Calculated properties

2-atom Rh nucleus on a Cu(100) substrate, most stable configuration found, no reaction with the surface
functional: RPBE
remark: the same calculation in r2SCAN+rVV10 missed its lab check
cluster binding energy per atom vs. separated adatoms on the surface (positive = bound): 0.26 eV
E_(N−1) + E_1 − E_N (adsorbed clusters and isolated adatom): 0.53 eV
energy per atom relative to the bulk metal: 1.18 eV
cluster binding energy per atom with respect to atoms in vacuum (> 0 if bound): 3.81 eV

Sn_2/α-Al2O3(0001) (clean surface), most stable configuration found, no reaction with the surface
functional: rev-vdW-DF2
remark: the same calculation in r2SCAN+rVV10 missed its lab check
cluster binding energy per atom vs. separated adatoms on the surface (positive = bound): 0.48 eV
E_(N−1) + E_1 − E_N (adsorbed clusters and isolated adatom): 0.97 eV

2-atom Ru cluster on bare bixbyite In2O3(111), minimum-energy geometry found, adsorbate–surface reaction allowed
functional: r²SCAN+rVV10
remark: this method missed its lab check; it reacts with the surface, and a lower structure may well be missing
cluster binding energy per atom vs. separated adatoms on the surface (positive = bound): 0.37 eV
energy per atom relative to the bulk metal: 2.65 eV
cluster binding energy per atom with respect to atoms in vacuum (> 0 if bound): 4.02 eV

a 4-atom Ag cluster on bare Ge(100), with buckled dimers (p(2×2)), lowest form found, unreacted with the surface
functional: r²SCAN+rVV10
remark: this method missed its lab check; may include a change of the surface itself
cluster binding energy per atom vs. separated adatoms on the surface (positive = bound): 0.38 eV

a 2-atom Co cluster on monolayer 1T-PtSe2, lowest form found, unreacted with the surface
functional: PBEsol
remark: the same calculation in r2SCAN+rVV10 missed its lab check; rests on an intact structure that is metastable against reacting with the surface
cluster binding energy per atom vs. separated adatoms on the surface (positive = bound): 0.15 eV
E_(N−1) + E_1 − E_N (adsorbed clusters and isolated adatom): 0.29 eV
energy per atom relative to the bulk metal: 2.60 eV
cluster binding energy per atom with respect to atoms in vacuum (> 0 if bound): 3.22 eV

a 2-atom In cluster on monolayer WSe2, lowest form found, unreacted with the surface
functional: HSE06+D3(BJ)//r²SCAN+rVV10
remark: the same calculation in r2SCAN+rVV10 missed its lab check
cluster binding energy per atom vs. separated adatoms on the surface (positive = bound): 0.32 eV
E_(N−1) + E_1 − E_N (adsorbed clusters and isolated adatom): 0.64 eV
cluster binding energy per atom with respect to atoms in vacuum (> 0 if bound): 1.42 eV

2-atom Ti nucleus on a W(110) substrate, most stable configuration found, no reaction with the surface
functional: r²SCAN+rVV10
remark: this method missed its lab check
cluster binding energy per atom vs. separated adatoms on the surface (positive = bound): 0.01 eV
E_(N−1) + E_1 − E_N (adsorbed clusters and isolated adatom): 0.03 eV
energy per atom relative to the bulk metal: -0.28 eV
cluster binding energy per atom with respect to atoms in vacuum (> 0 if bound): 5.16 eV

clean distorted cubic TaN(100) surface with an adsorbed Ag_6 cluster, most stable configuration found, no reaction with the surface
functional: PBEsol
remark: the same calculation in r2SCAN+rVV10 missed its lab check; a soft, vacancy-free slab, unlike the real crystal
cluster binding energy per atom vs. separated adatoms on the surface (positive = bound): 0.54 eV
energy per atom relative to the bulk metal: 0.61 eV
cluster binding energy per atom with respect to atoms in vacuum (> 0 if bound): 2.48 eV
fragmentation energy into adsorbed clusters of 4 and 2 atoms: 1.14 eV
fragmentation energy into adsorbed clusters of 3 and 3 atoms: 1.36 eV

Ir_6 on TiN(111) whose next N layer is fully replaced by O, most stable configuration found, no reaction with the surface
functional: r²SCAN+rVV10
remark: this method missed its lab check; rests on an intact structure that is metastable against reacting with the surface; an idealized termination
cluster binding energy per atom vs. separated adatoms on the surface (positive = bound): 3.00 eV
E_(N−1) + E_1 − E_N (adsorbed clusters and isolated adatom): 4.37 eV
fragmentation energy into adsorbed clusters of 4 and 2 atoms: 5.05 eV
fragmentation energy into adsorbed clusters of 3 and 3 atoms: 5.18 eV

Cu_4/α-MoO3(010) (clean surface), most stable configuration found, no reaction with the surface
functional: HSE06+D3(BJ)//r²SCAN+rVV10
remark: the same calculation in r2SCAN+rVV10 missed its lab check; may include a change of the surface itself; the program warned about an electronic state
cluster binding energy per atom vs. separated adatoms on the surface (positive = bound): 0.24 eV
cluster binding energy per atom with respect to atoms in vacuum (> 0 if bound): 2.53 eV
fragmentation energy into adsorbed clusters of 2 and 2 atoms: 0.68 eV

cluster of 2 Au atoms on the bare AlN(10-10) surface, most stable configuration found, no reaction with the surface
functional: rev-vdW-DF2
remark: the same calculation in r2SCAN+rVV10 missed its lab check
cluster binding energy per atom vs. separated adatoms on the surface (positive = bound): 0.66 eV
E_(N−1) + E_1 − E_N (adsorbed clusters and isolated adatom): 1.31 eV
energy per atom relative to the bulk metal: 0.57 eV
cluster binding energy per atom with respect to atoms in vacuum (> 0 if bound): 2.80 eV

a 2-atom Sb cluster on Si(111), with one CH3 on each top Si atom, lowest form found, unreacted with the surface
functional: HSE06+D3(BJ)//r²SCAN+rVV10
remark: the same calculation in r2SCAN+rVV10 missed its lab check
cluster binding energy per atom vs. separated adatoms on the surface (positive = bound): 1.36 eV
E_(N−1) + E_1 − E_N (adsorbed clusters and isolated adatom): 2.72 eV
cluster binding energy per atom with respect to atoms in vacuum (> 0 if bound): 1.57 eV